Task: estimate the PBEsol result for ErIr2Pt (space group P4/mmm) (remark: 4f moments left out).
Answer: magnetic moment 0.00 μB/atom

Q: What does r2SCAN give for orthorhombic LaGaO₃?
A: The magnetic moment is 0.00 μB/atom.

Task: estimate the r2SCAN result for V₂ReCo (space group P4₂/mmc).
Answer: magnetic moment 0.48 μB/atom

Q: What does r2SCAN give for W₃O₇ (space group P3)?
A: The magnetic moment is 0.06 μB/atom.

Q: What does r2SCAN give for NiCuAl₃ (space group P2/m)?
A: The magnetic moment is 0.00 μB/atom.

Q: What does r2SCAN give for La₂Y₂O₅(O₂) (space group P3̄m1)?
A: The magnetic moment is 0.00 μB/atom.

Task: estimate the r2SCAN result for NiZnAl₂ (space group P4₂/mnm).
Answer: magnetic moment 0.00 μB/atom

Task: estimate the r2SCAN result for NbW₉ (space group P2/m).
Answer: magnetic moment 0.00 μB/atom

Q: What does BEEF-vdW give for La₂Zr₂Cu₂O (space group I4/mmm)?
A: The magnetic moment is 0.00 μB/atom.

Task: estimate the vdW-DF-cx result for MgBe₂N₂ (space group P3̄m1).
Answer: magnetic moment 0.00 μB/atom

Task: estimate the r2SCAN result for Nb2Ru2Ir (space group P4/m).
Answer: magnetic moment 0.00 μB/atom

Q: What does r²SCAN+U give for Ba₂CuO₃ (space group Immm)?
A: The magnetic moment is 0.00 μB/atom.

Task: estimate the r2SCAN result for La₂ScAlO₆ (space group I4/m).
Answer: magnetic moment 0.00 μB/atom

Task: estimate the PBEsol result for YRu₂Si₂ (space group I4/mmm).
Answer: magnetic moment 0.00 μB/atom

Task: estimate the r2SCAN result for LiC₉ (space group P6/mmm).
Answer: magnetic moment 0.00 μB/atom

Task: estimate the r2SCAN result for HfNF (space group C222₁).
Answer: magnetic moment 0.00 μB/atom

Task: estimate the r2SCAN result for Pt₃In₂Sn (space group P6/mmm).
Answer: magnetic moment 0.00 μB/atom

Task: estimate the r2SCAN result for Ni3CuBe2Zn (space group I4mm).
Answer: magnetic moment 0.00 μB/atom

Q: What does r²SCAN+rVV10 give for Ba₂LaN₂Br (space group P3̄m1)?
A: The magnetic moment is 0.00 μB/atom.

Q: What does r2SCAN give for TiRh₄Al (space group I4/mmm)?
A: The magnetic moment is 0.00 μB/atom.

Task: estimate the r2SCAN result for LiHf₃Re₂ (space group Fd3̄m).
Answer: magnetic moment 0.00 μB/atom

Task: estimate the r2SCAN result for NaSi2N3 (space group P61).
Answer: magnetic moment 0.00 μB/atom

Q: What does PBEsol give for YBiHf₂O₈ (space group P1̄)?
A: The magnetic moment is 0.00 μB/atom.

Q: What does r2SCAN give for Cr3Si (space group Pm-3n)?
A: The magnetic moment is 0.00 μB/atom.